Within PBEsol ΔSCF on r²SCAN geometries, the complex formed by a Be substitutional on Si and a S substitutional on C (BeSi–SC) in 4H-silicon carbide (space group P6₃mc) (4H polytype, charge 0, on the C site with 4 Si at 1.89 Å and the Si site with 4 C at 1.89 to 1.90 Å, atom: Be with 3 C at 1.83 to 1.84 Å and 1 S at 2.12 Å, part of the defect) (remark: such values missed their lab check, which had only other elements) is found to have a Be 1s binding energy minus that of beryllium substituting for silicon in charge state -2 of 1.14 eV.